First-principles data

Ta3W4N7 (space group P-6m2) / PBEsol / elastic stiffness constant C33 765.7 GPa / elastic stiffness constant C44 163.6 GPa / ν_VRH 0.273
Ru₂Co₃, thin film exposing the (100) face, thickness ≈ 11 Å, indexed as {211} in the underlying cubic cell, Ag substituted for the outermost Ru / HSE06 (remark: doubtful) / electron work function 4.24 eV
trigonal Ca₂IrZn₆ (space group P3̄m1), (0001) slab, film 6.0 angstroms in thickness / PBEsol / theoretical Eg 0.00 eV
cubic strontium ferrate(IV), B-for-O substitution, substitution level 1/24 / r2SCAN / average of the 2 shortest interatomic distances from the doping site 1.362 Å / per-atom volume change ΔV/V0 8.754 %